Simulation summary

Zn$_{11}$CaBa$_2$ (Immm) by DFT-PBEsol (remark: doubtful: the cells may differ in a second way, such as a distortion that only some of them made, so their differences needn't come from the stated change) => N(E) within ~0.4 eV of E$_F$ 0.474 states/eV per atom, Hill-averaged shear modulus G$_H$ 20.55 GPa, Young's modulus E in the Hill approximation 53.29 GPa
Sr$_3$SiN$_3$ (R$\bar{3}$) by DFT-PBEsol (remark: doubtful: the gap is so narrow that the bands may be inverted) => CBM effective mass 1.91 mₑ